First-principles data

| Compound | Symmetry | Method | Result |
|---|---|---|---|
| LaCdSbO | P4/nmm | r2SCAN | mean atoms-in-molecules (AIM) charge on La 2.01 e; mean atoms-in-molecules (AIM) charge on Cd 0.30 e; mean atoms-in-molecules (AIM) charge on Sb -0.94 e; mean atoms-in-molecules (AIM) charge on O -1.37 e |
| Fe₄O₅F₃ | P1 | r²SCAN+U | average QTAIM atomic volume of Fe 7.5 Å3; average QTAIM atomic volume of O 12.7 Å3; average QTAIM atomic volume of F 11.9 Å3 |
| ordered Zr₀.₅Ti₀.₅Ni₂ | F4̄3m | r2SCAN | unscreened free-carrier plasma energy ħω_p 3.06 eV; first (lowest) plasmon energy 10.12 eV; Q_LSP (−ε′/ε″) at 633 nm 0.51; solar absorptance at zero transmittance 34 %; T_lum (film thickness 10 nm) 21 %; mean imaginary part of the interband dielectric function from 800 to 2500 nm 61 |
| CoNi₂Ir₈ | C2/m | r2SCAN | mean atoms-in-molecules (AIM) charge on Co 0.58 e; mean atoms-in-molecules (AIM) charge on Ni 0.31 e; mean atoms-in-molecules (AIM) charge on Ir -0.15 e |
| CaZnTeO₅ | C2/c | r2SCAN | average QTAIM atomic volume of Ca 12.7 Å3; average QTAIM atomic volume of Zn 10.7 Å3; average QTAIM atomic volume of Te 8.5 Å3; average QTAIM atomic volume of O 14.3 Å3 |
| CaY3Zr2N6 | C2/m | r2SCAN | average QTAIM atomic volume of Ca 11.1 Å3; average QTAIM atomic volume of Y 12.9 Å3; average QTAIM atomic volume of Zr 11.6 Å3; average QTAIM atomic volume of N 15.1 Å3 |
| BaGeO₃ | P1̄ | r2SCAN | valence-band separation Ev1 − Ev2 0.00 eV |
| HfZr3Co8 | R3m | r2SCAN | average QTAIM atomic volume of Hf 13.9 Å3; average QTAIM atomic volume of Zr 13.7 Å3; average QTAIM atomic volume of Co 14.0 Å3 |
| Mn₂Pt₃Cu₃ | Pmmm | r2SCAN | elastic stiffness constant C11 256 GPa; elastic stiffness constant C12 142 GPa; elastic stiffness constant C13 150 GPa; elastic stiffness constant C22 248 GPa; elastic stiffness constant C23 153 GPa; elastic stiffness constant C33 228 GPa |
| Rb3Ca2H4F3 | Immm | r2SCAN | minimum calcium–fluorine bond distance d_min 2.23 Å; minimum calcium–hydrogen bond distance d_min 2.23 Å; minimum rubidium–hydrogen bond distance d_min 2.90 Å; minimum rubidium–fluorine bond distance d_min 3.11 Å |
| TiF | R-3m | r²SCAN+U+rVV10 | reflectance at a wavelength of 450 nm 41 %; reflectance at a wavelength of 550 nm 37 %; reflectance at a wavelength of 633 nm 41 %; reflectance at a wavelength of 650 nm 40 % |
| V₁₂AlSn₂Sb | Pmmm | r2SCAN | total DOS at the Fermi energy calculated with SOC 1.11 per eV per atom |